DFT results

When BaMnAs (P4/nmm) is calculated with r2SCAN, the volume is 30 Å³/atom.
When WReO5(OH) (Pm) is calculated with r2SCAN, the density is 7.16 g/cm³, the energy above competing phases is 37 meV/atom, the cohesive energy is 5.71 eV/atom and the states at Fermi level is 0.23 per eV per atom.
We ran r2SCAN on KCu$_2$Mo$_2$Cl$_9$ (R32) and found that its density is 3.11 g/cm³, its energy above competing phases is 22 meV/atom and its cohesive energy is 3.43 eV/atom.
We ran r2SCAN on Co2ICl3 (C2) and found that its density is 3.28 g/cm³ and its cohesive energy is 3.25 eV/atom.
When RbTlTe (F-43m) is calculated with r²SCAN+rVV10, the volume is 45 Å³/atom.
We ran HSE06 on K$_2$Cu$_2$ZnO$_4$ (I4/mmm) and found that its calculated least direct gap is 2.15 eV.
We ran r²SCAN+U fit to orders on LiV$_2$F$_6$ (P-31c) (transition: Curie) and found that its Curie-Weiss temperature by the fit to orders is 150 K, its magnon bandwidth by the fit to orders is 81 meV and its spin-wave stiffness by the fit to orders is 58 meV Å².
We ran r²SCAN+U on MnSO4 (Pnma) and found that its formation energy is -1.8 eV/atom. In experiments on MnSO4 (Cmcm), the formation enthalpy is -254.6 kcal/mol (298 K, evaluated from literature data).